Computed values

Within one-shot HSE06 on r2SCAN+rVV10 orbitals and geometries, a free-standing (011) film of 8 cation layers cut from polar orthorhombic (Pca21) Hf0.5Zr0.5O2 (polar axis c, Hf and Zr in alternate planes, with 4 H2O taken up on each face per 37 Å² cell) (remark: not checked against measurements; some molecules are loosely bound and turn easily; sensitive to the arrangement of H; the k-mesh can miss a band edge) is found to have an ionisation energy (polarization's positive face) of 4.90 eV, an ionisation energy (polarization's negative face) of 6.78 eV, an electron affinity (polarization's positive face) of 0.47 eV, an electron affinity (polarization's negative face) of 2.35 eV and a calculated band gap (counting any surface states) of 4.43 eV.

Within RPBE, interstitial B at the coincidence interface of tetragonal MoSi2(110) with Ti-terminated TiN(111) (one solute atom per 0.71 nm², matched at 4:9 surface cells, rotated by 0.1°, TiN strained by 0.9% and 0.6%) (remark: the same calculation in r2SCAN missed its lab check; an idealized interface, with no sites tried inside the TiN; the conductor would break within itself first) is found to have a Rice-Wang change in the work of separation per solute atom (negative if embrittling) (solute on the TiN fracture surface) of 0.19 eV.

Within LAK on r2SCAN geometries, an In atom (bonded to 5 O; 3.72 Å from the defect) at an O vacancy holding one H (charge +1; as H on metal; the missing O was bonded to 3 In and 1 Zn; nearest metals Zn at 1.7 Å, In at 2.2 Å, In at 2.5 Å, In at 2.6 Å and In at 3.4 Å) in a-InGaZnO (In:Ga:Zn = 3:1:2) (remark: such values missed their lab check, which had only other elements; a learned potential made the glass; includes a lasting rearrangement of the glass) is found to have a quadrupole coupling C_Q of ¹¹⁵In of -164 MHz.

the gas-phase dissociation MoO2Cl2(NMe3)⁺ (in loosely held pieces) → MoOCl2(NMe3)⁺ + O was studied in ωB97M-V//ωB97X-D3(BJ) (remark: not checked against measurements), where its dissociation energy at 0 K equals 4.19 eV.

half-Heusler MgNiBi (monocrystalline with (111) top facet, current flow in the plane of that facet and normal to [10-1], zero surface specularity) was studied in r2SCAN + a Boltzmann size-effect model (remark: not checked against measurements; its bulk resistivity comes from a calculation that missed its lab check), where its square-wire resistivity at 295 K (5 nm wide) equals 31.5 μΩ cm, its square-wire resistivity at 295 K (10 nm wide) equals 20.5 μΩ cm and its square-wire resistivity at 295 K (20 nm wide) equals 15.0 μΩ cm.

A C atom (bonded to 3 H and N; one of 2 alike) of intact adsorbed SiMe3(NMe2) on bare α-Al2O3(0001) (coverage 0.73 per nm²) was studied in r2SCAN ΔSCF on r2SCAN+rVV10 geometries (remark: its lab check passed, but had no case like this), where its core-level C 1s binding energy (from the vacuum level of the adsorbate-free surface, calibrated to one measured line) equals 291.05 eV.

Within r²SCAN, an O atom (neighbours In at 2.13 Å (which has 5 O), In at 2.16 Å (5 O), In at 2.28 Å (6 O), In at 2.42 Å (5 O); 2.72 Å from the defect) at an O vacancy (charge 0; the missing O was bonded to 4 In; nearest metals In at 1.9 Å, In at 2.1 Å, In at 2.3 Å, In at 2.3 Å and In at 3.4 Å) in a-InGaZnO (In:Ga:Zn = 10:1:1) (remark: such values missed their lab check; a learned potential made the glass) is found to have a quadrupole coupling C_Q of ¹⁷O of 1.85 MHz and a field-gradient asymmetry η of 0.80.

The reaction HfCp(NMe2)3 → Hf(C5H5)(NMe2)2* + NMe2* (HfCp(NMe2)3 = (cyclopentadienyl)tris(dimethylamido)hafnium) at a full inhibitor layer of ethanol (bound by EtOH → C2H5O* + ½ H2; 5.7 per nm²) on clean Ru(0001) (A = 1.57 nm² per cell) was studied in optB88-vdW//r2SCAN+rVV10 (remark: not checked against measurements; a product has no bond to the surface, and might desorb; includes a rearrangement of the surface; the inhibitors move aside, over an unknown barrier), where its reaction energy (from the separated reactants to the adsorbed products) equals -1.01 eV.

Within ωB97X-D3(BJ), gaseous PEt (name: ethylphosphorus) is found to have a Hirshfeld charge on the P atom of 0.03 e, a Hirshfeld charge on the ethyl ligand of -0.03 e, a Hirshfeld spin population on the P atom of 1.79 and a Hirshfeld spin population on the ethyl ligand of 0.21.

Mg-Hf codoped zincblende AlN with 4.17% and 4.17% of the cations replaced, respectively (unstressed, disorder represented by a single Al44Mg2Hf2N48 quasirandom cell) was studied in r2SCAN+rVV10 (remark: not checked against measurements), where its lattice constant a equals 4.403 Å.

HCHO adsorbed on Si-terminated Mo3Si(110) was studied in rev-vdW-DF2 (remark: this method missed its lab check on binding energies), where its harmonic free energy of adsorption at 10 Pa (200 °C) equals -0.01 eV, its harmonic free energy of adsorption at 10 Pa (300 °C) equals 0.25 eV and its harmonic free energy of adsorption at 10 Pa (400 °C) equals 0.50 eV.

Within HSE06 (relaxed in HSE06), oxygen vacancy in amorphous Ga–Zn–O (Ga:Zn = 1:1) (average over samples) (remark: a learned potential made the glass; not checked against measurements) is found to have a long-range migration barrier from the deepest site (charge +2) of 1.84 eV.